First-principles data

At the PBEsol ΔSCF on r2SCAN+rVV10 geometries level, a C atom (bonded to 3 H and C) of intact adsorbed acetic acid on amorphous HfO2 with 6.7 F per nm² (coverage 0.84 per nm²) (remark: its lab check passed, but had no case like this; one small patch, and a learned potential made the glass; the surface is metastable, as it has a lower form; at best metastable, as a reacted form is lower; a bond of the surface opens) shows a core-level C 1s binding energy (from the vacuum level of the adsorbate-free surface, calibrated to one measured line) of 291.51 eV.
At the r2SCAN ΔSCF on r2SCAN+rVV10 geometries level, a C atom (in C7H6O; bonded to H, O and C, and to C of the surface) of reacted benzaldehyde (turned into C8H9O (with CH3 from the slab, on Si)) on amorphous SiO2 with 2.1 OSiMe3 and 2.1 OH per nm² (coverage 0.69 per nm²) (remark: its lab check passed, but had no case like this; one small patch, and a learned potential made the glass; the surface is metastable, as it has a lower form; other products may be lower) shows a core-level C 1s binding energy (from the vacuum level of the adsorbate-free surface, calibrated to one measured line) of 291.46 eV.